| Formula | Space group | Case | Method | Remark | Result |
|---|---|---|---|---|---|
| VWO5 | Pmm2, orthorhombic | biaxially strained by +1.5% in the (001) plane | PBE | - | density of states within about 0.4 eV of the Fermi energy 0.255 states/eV per atom; spin polarization near the Fermi level 24.25 %; highest spin moment of any atom 0.589 μB; E(ε) − E(0) 7.662 meV/atom; average in-plane stress (σ_xx + σ_yy)/2 (tensile > 0) 6.452 GPa |
| FeNi2 | Cmcm, orthorhombic | - | LDA | - | density of states within about 0.4 eV of the Fermi energy 0.975 states/eV per atom; spin polarization near the Fermi level -55.27 %; highest spin moment of any atom 2.657 μB |
| Ti3TaNb4Ru8 | P4mm, tetragonal | biaxially strained by +1% in the (100) plane | PBE | - | density of states within about 0.4 eV of the Fermi energy 0.789 states/eV per atom; average in-plane stress (σ_xx + σ_yy)/2 (tensile > 0) 3.895 GPa |
| Ti3Ta3Al2C4 | P-3m1 | +0.8% biaxial strain in the (11-20) plane | PBEsol | - | density of states within about 0.4 eV of the Fermi energy 0.297 states/eV per atom |
| Hf2Zr3TiN6 | P3m1 | - | r2SCAN+rVV10 | - | density of states within about 0.4 eV of the Fermi energy 0.323 states/eV per atom |
| Ti6CN5 | P-3m1, trigonal | - | PBEsol | - | density of states within about 0.4 eV of the Fermi energy 0.385 states/eV per atom |
| Hf2ZrNbO8 | Amm2, orthorhombic | biaxially strained by +1% in the (010) plane | PBE | doubtful: the average over energy may be far from the value at the Fermi level itself, and can even change the other way | density of states within about 0.4 eV of the Fermi energy 0.303 states/eV per atom |
| Zr3NbO8 | Pmmm, orthorhombic | - | PBEsol | doubtful | density of states within about 0.4 eV of the Fermi energy 0.324 states/eV per atom |
| TaMoSe4 | P-3m1, trigonal | biaxially strained by +0.75% in the (0001) plane | PBE+D3(BJ) | doubtful | density of states within about 0.4 eV of the Fermi energy 0.351 states/eV per atom |
| Au3AgSn4 | Pmma, orthorhombic | in the unit cell of Au3CuSn4 | LDA (VWN) | - | density of states within about 0.4 eV of the Fermi energy 0.355 states/eV per atom |
| TaNbCN | Pmm2, orthorhombic | - | r2SCAN | - | density of states within about 0.4 eV of the Fermi energy 0.488 states/eV per atom |
| Ti2TaVSe8 | Cmm2, orthorhombic | - | r2SCAN | - | density of states within about 0.4 eV of the Fermi energy 0.414 states/eV per atom; spin polarization near the Fermi level 57.43 %; highest spin moment of any atom 1.714 μB |
| V2RuCoSi2 | Pmn21 | +3.6% shear strain between [010] and [001] | WC | - | density of states within about 0.4 eV of the Fermi energy 0.934 states/eV per atom; E(ε) − E(0) 5.392 meV/atom; shear stress component 3.822 GPa |
| MoV3Se8 | C2/m | -1.6% biaxial strain in the (001) plane | PBEsol | - | density of states within about 0.4 eV of the Fermi energy 0.612 states/eV per atom; spin polarization near the Fermi level 0.73 %; highest spin moment of any atom 1.046 μB; E(ε) − E(0) 5.790 meV/atom; average in-plane stress (σ_xx + σ_yy)/2 (tensile > 0) -3.105 GPa |
| Fe3Co4Ni5 | Pmm2 | +1.8% shear strain between [001] and [010] | PBEsol | - | density of states within about 0.4 eV of the Fermi energy 0.888 states/eV per atom; spin polarization near the Fermi level -45.14 %; highest spin moment of any atom 2.738 μB; E(ε) − E(0) 1.570 meV/atom; shear stress component 2.706 GPa |
| BaMo6S8 | R-3, rhombohedral | biaxially strained by -1.5% in the (0001) plane | TPSS | - | density of states within about 0.4 eV of the Fermi energy 0.487 states/eV per atom |
| ReTe2 (rhenium ditelluride) | Pa-3, cubic | - | LDA | - | density of states within about 0.4 eV of the Fermi energy 0.976 states/eV per atom; total energy with respect to the R3m structure -3.89 meV/atom |
| LiTiWO5 | Amm2, orthorhombic | ε = +1.5% along [001], all other strain components zero | PBEsol | doubtful | density of states within about 0.4 eV of the Fermi energy 0.299 states/eV per atom |
| SnSi2CGe2 | P3m1 | -3% uniaxial strain along [0001], other dimensions held | PBEsol | doubtful | density of states within about 0.4 eV of the Fermi energy 0.132 states/eV per atom |
| HfV4S5Se5 | P3m1, trigonal | pressure: 1 GPa | rSCAN | - | density of states within about 0.4 eV of the Fermi energy 0.476 states/eV per atom; spin polarization near the Fermi level 68.18 %; highest spin moment of any atom 1.263 μB |
| Ba2Sr2Sn3Si5 | Cm | -3% biaxial strain in the (001) plane | PBE+SOC | - | density of states within about 0.4 eV of the Fermi energy 0.231 states/eV per atom |
| NbMo3Se8 | Pmm2 | -3% uniaxial strain along [001] | PBE+D3(BJ) | - | density of states within about 0.4 eV of the Fermi energy 0.293 states/eV per atom; E(ε) − E(0) 9.817 meV/atom; uniaxial normal stress (compression negative) -5.194 GPa |
| CrMnB4 | Pmmm, orthorhombic | - | PBE | not the ground state | density of states within about 0.4 eV of the Fermi energy 0.509 states/eV per atom; spin polarization near the Fermi level 23.09 %; highest spin moment of any atom 1.846 μB |
| RhCo3Ni4Al8 | P4/mmm, tetragonal | sheared by +0.75% between the [110] and [001] axes | r2SCAN | - | density of states within about 0.4 eV of the Fermi energy 0.498 states/eV per atom; E(ε) − E(0) 0.290 meV/atom; shear stress component 1.059 GPa |
| RbOs2O6 | Fd-3m, cubic | biaxially strained by +1% in the (001) plane | PBEsol | - | density of states within about 0.4 eV of the Fermi energy 0.602 states/eV per atom; E(ε) − E(0) 2.110 meV/atom; average in-plane stress (σ_xx + σ_yy)/2 (tensile > 0) 2.458 GPa |
| Si11C | Cm, monoclinic | - | PBE | - | density of states within about 0.4 eV of the Fermi energy 0.075 states/eV per atom |
| MnFeNi2 | Imm2 | -0.5% biaxial strain in the (100) plane | PBEsol | - | density of states within about 0.4 eV of the Fermi energy 1.361 states/eV per atom; highest spin moment of any atom 2.232 μB; E(ε) − E(0) 0.438 meV/atom; average in-plane stress (σ_xx + σ_yy)/2 (tensile > 0) -1.331 GPa |
| Fe2Co3Ni3 | Pmc21, orthorhombic | sheared by +1.8% between the [001] and [010] axes | PBEsol | - | density of states within about 0.4 eV of the Fermi energy 0.922 states/eV per atom; spin polarization near the Fermi level -42.58 %; highest spin moment of any atom 2.650 μB; E(ε) − E(0) 0.663 meV/atom; shear stress component 1.091 GPa |
| MnTi2O4 | Fd-3m | +1.5% uniaxial strain along [110], other dimensions held | BLYP | - | density of states within about 0.4 eV of the Fermi energy 0.566 states/eV per atom; spin polarization near the Fermi level -41.29 %; highest spin moment of any atom 4.074 μB |
| Sn2ZrMo2S10 | P-3m1, trigonal | - | r2SCAN | - | density of states within about 0.4 eV of the Fermi energy 0.307 states/eV per atom; spin polarization near the Fermi level -8.02 %; highest spin moment of any atom 0.128 μB |
| HfWO4 | Pmmm, orthorhombic | - | PBEsol | - | density of states within about 0.4 eV of the Fermi energy 0.486 states/eV per atom |
| CrTaNb4N6 | P3m1 | on the lattice of TiTaNb4N6 | LDA | - | density of states within about 0.4 eV of the Fermi energy 0.315 states/eV per atom; highest spin moment of any atom 0.001 μB |